An As-for-Pd substitution in TiPd$_{2}$ in I4/mmm, No. 139 (1/18 substitution) was studied in PBEsol, where its substitutional energy equals -0.7 eV.
A B-for-C substitution (next to 4 Si) in WSi$_{2}$C$_{3}$ in P3m1, No. 156 (1/12 substitution) was studied in BEEF-vdW (remark: doubtful: it includes the strain energy of another functional's geometry), where its substitutional energy equals 1.4 eV.
An Au-for-Hg substitution (next to 4 Te) in Hg$_{5}$SeTe$_{4}$ in I$\bar{4}$, No. 82 (1/15 substitution) was studied in N12, where its substitutional energy equals 0.7 eV.
Within SevenNet-0+D3(BJ) (machine-learned potential), a Bi-for-As substitution (site 1 of 2) in RuAsSe in P2$_{1}$, No. 4 (1/12 substitution) is found to have a substitutional energy of 1.0 eV.